First-principles data

## YSAt (space group P2₁/m, monoclinic), on the lattice of BiSAt
HLE16 results
orientationally averaged electronic relative permittivity εr,∞: 3.860
long-wavelength index of refraction (isotropic average): 1.965

## InAl₂P₂N (space group Imm2, orthorhombic)
PBEsol results
ΔEf: -0.53 eV per atom